- AgZnAsO₄(100) slab in I-4, no. 82, d_slab = 7.5 Å: DFT (PBEsol) EA 5.4 eV
- Hf₃S₂Se₃Te in Cm, no. 8, 2D sheet, 2-layer stack: vdW-DF3-opt1 (remark: doubtful) EA 5.1 eV